crystal & space group & system & method & remark & result & experimental value \\
\hline
Sr$_{2}$ZrTiO$_{6}$ & Amm2, No. 38 & - & DFT-PBEsol & without LO-TO splitting & top zone-centre optical mode 768 cm-1 & - \\
HfO2 & - & sheet & LAK & - & harmonic average of the effective mass of holes over crystal directions 1.608 mₑ & - \\
Cs2SiSe3 & C2/m & - & GW (G₀W₀@PBE) & - & calculated minimum direct band gap 3.941 eV & - \\
face-centered cubic K & - & - & DFT-PBEsol & - & calculated VBM–CBM gap 0.0 eV & K (bcc, Im-3m): band gap = 0 eV (a metal, no gap) \\
InGaAlP$_{3}$ & P3m1, No. 156 & at the lattice parameters of InGaAlAs$_{3}$ & DFT-PBE & - & elastic stiffness constant C$_{33}$ 99.41 GPa; elastic stiffness constant C$_{44}$ 33.00 GPa; Poisson's ratio (Hill) 0.144; longitudinal acoustic velocity (polycrystalline average) 5.147 km/s; polycrystalline transverse sound velocity 3.320 km/s; Debye temperature from elastic constants 368.2 K & - \\
Al$_{3}$BN$_{4}$ & P$\bar{4}$3m, No. 215 & - & r²SCAN+D4 & - & ε$_{s}$ 10 & - \\
TiO$_{2}$ & P4$_{2}$nm, No. 102 & - & revPBE & - & harmonic average of the effective mass of holes over crystal directions 2.894 mₑ & TiO2 (anatase, I41/amd): hole mass = 0.8 m_e \\
W$_{2}$MoGeSi$_{5}$ & Cm, No. 8 & +2% equibiaxial strain in (001) & DFT-r2SCAN & - & calculated VBM–CBM gap 0.0 eV & - \\